We ran TASK on Zn2CdMgS4 (I-42m) and found that its calculated band gap E_g is 3.75 eV.
When Ga2IrPtBa (I-4m2) is calculated with r2SCAN meta-GGA, the calculated band gap E_g is 0.00 eV.